Computed values

crystal  space group  case  method  remark  result
A15 triniobium aluminide  No. 223  relaxed using the r2SCAN functional  LAK  the lattice has imaginary phonons at 295 K in one or more functionals  areal ballistic conductance for transport normal to the (001) plane 0.956 ×10¹⁵ S/m²; areal ballistic conductance for transport normal to the (110) plane 1.02 ×10¹⁵ S/m²; areal ballistic conductance for transport normal to the (111) plane 1.05 ×10¹⁵ S/m²
gaseous GaMe2(vinyl)  -  name: dimethyl(vinyl)gallium  PBE0-D3(BJ)//ωB97X-D3(BJ)  not checked against measurements  VIE 9.36 eV; IE_ad 8.50 eV
the reaction HBr* → Br* + H* on Mo(321)  -  -  rev-vdW-DF2  this method missed its lab check; the saddle is mainly another motion than the bond's breaking  barrier height from the adsorbed reactant to the transition state 0.11 eV; TS energy vs. gas-phase reactant -0.49 eV
an extra La atom in fluorosilicate glass (SiOF) with 7% F  -  charge +2, Fermi level at mid-gap, mean over cells' lowest sites  r2SCAN+rVV10 on r2SCAN geometries  not checked against measurements; the glass is a bond-switching model  solution energy relative to bulk La -0.67 eV; solution energy with a gas-phase La atom as reference -4.88 eV